Calculated properties

| crystal | case | functional | remark | average length of the stretching bonds [Å] |
|---|---|---|---|---|
| α-cristobalite SiO2(101) with 4.9 Si-CH3 per nm² | band of the symmetric C-H stretch of CH3 bonded to Si (8 modes per cell), cell area 1.6 nm² | rev-vdW-DF2 | - | 1.102 |
| otherwise H-covered Si(001)-2×1 | band of the Ge-N stretch of NH2 bonded to Ge (mixed with the wag of NH2 bonded to Ge; the higher in wavenumber of 2 such; one mode per cell) at the reacting site after the step NH3(g) → NH2* + H* (at the two atoms of one dimer (bare Ge and bare Ge)), 2.4 nm² cell | rev-vdW-DF2 | the product may have lower forms | 1.875 |